Calculated properties

[r²SCAN] V8W5Os7 in P4/mmm, No. 123: net magnetic moment = 0.00 μB/atom
[r²SCAN] TiFe3Co4 in Im-3m: largest atomic moment = 3.08 μB, magnetisation = 1.81 T, size of the spin polarisation at Fermi level = 63 %, lead of parallel spins over the best other order = 162 meV per magnetic atom
[PBE] Ag2Be6S7 in I-4m2: volume = 15.2 Å³/atom
[r²SCAN] Li3EuMoN4 in P-43m, No. 215: formation energy = -0.74 eV/atom
[r2SCAN+U] Li3Co2Fe2O8 in C2/m, No. 12: formation energy = -1.64 eV/atom
[r²SCAN] strontium zinc tungstate (Sr2ZnWO6) in C2/m, No. 12: formation energy = -2.71 eV/atom
[PBE] silver(I) selenide (Ag2Se) in I4_132, No. 214: net magnetic moment = 0.00 μB/atom
[rev-vdW-DF2] P2H3I3 in Cm, No. 8: calculated least direct gap = 1.66 eV
[r²SCAN] Na2BeH4 in Fddd, No. 70: net magnetic moment = 0.00 μB/atom
[r²SCAN] CaFe2S4 in Cccm, No. 66: calculated band gap = 1.29 eV
[r²SCAN] LiMn2AgAs2 in P4_222, No. 93: formation energy = -0.44 eV/atom
[HSEsol] RbAg3Se2 in P-3m1, No. 164: formation energy = -0.48 eV/atom
[HSE06] ThPSe in P2_1/c, No. 14: calculated band gap = 0.00 eV
[r²SCAN] CsLi3Te2 in C2/m: net magnetic moment = 0.00 μB/atom
[HSE06] NaLiTiO3 in C2, No. 5: calculated least direct gap = 5.08 eV, density = 3.50 g/cm³
[r²SCAN] Cu3FeO4 in Ibam, No. 72: calculated least direct gap = 0.66 eV
[r2SCAN+U+rVV10] MnCr2V3O6(OH)6 in P1: calculated least direct gap = 0.71 eV
[r²SCAN] lithium metaarsenate (LiAsO3) in R-3, No. 148: formation energy = -1.66 eV/atom
[r²SCAN] ScMnFe in Imma, No. 74: volume = 15.5 Å³/atom
[r2SCAN+rVV10] Te2Se in P3m1, No. 156: formation energy = 0.03 eV/atom
[HSE06] stannous bromide (SnBr2) in Pmn2_1, No. 31: calculated band gap = 2.96 eV; vs expt.: SnBr2 (Pnma): band gap 3.4 eV
[r2SCAN+rVV10] LuHTe in Pnma, No. 62: volume = 22.0 Å³/atom
[r²SCAN] PaTc3C in Pm-3m: density = 12.18 g/cm³, energy above competing phases = -74 meV/atom, cohesive energy = 6.87 eV/atom, states at Fermi level = 0.47 per eV per atom
[r²SCAN] PaNiAsN in P4/nmm, No. 129: density = 10.35 g/cm³, cohesive energy = 6.00 eV/atom, states at Fermi level = 0.718 per eV per atom
[r2SCAN+U] Na2U3O10 in I4/mmm, No. 139, spin-unpolarized: density = 7.10 g/cm³; vs expt.: Na2U3O10 (rhombic): density 6.912 g/cm³ (powder)
[r²SCAN] alpha-NaAlO2 in R-3m, metal: Na: reduction limit against Na = 0.00 V, capacity for Na of the first step of reduction = 0 mAh/g, oxidation limit against Na = 2.99 V, capacity for Na of the first step of oxidation = 327 mAh/g
[HSE06] Cu2PtCl6 in C2/m: calculated band gap = 2.17 eV
[PBE] BaCN2 in R-3m: net magnetic moment = 0.00 μB/atom
[HSE06] Cs2SrSn4Se10 in P1, No. 1: calculated least direct gap = 2.21 eV
[r2SCAN+rVV10] CsMn2Cl6 in P-1, No. 2: formation energy = -1.73 eV/atom
[r2SCAN+rVV10] LiTl2ScCl6 in Fm-3m, No. 225: volume = 24.4 Å³/atom
[PBE] Na3NbSe4 in P-421c: density = 3.70 g/cm³, energy above competing phases = -36 meV/atom, cohesive energy = 3.56 eV/atom